Computed values

1. KAlF$_4$ (potassium tetrafluoroaluminate) in I$\bar{4}$m2: DFT-LDA formation energy per atom -3.43 eV/atom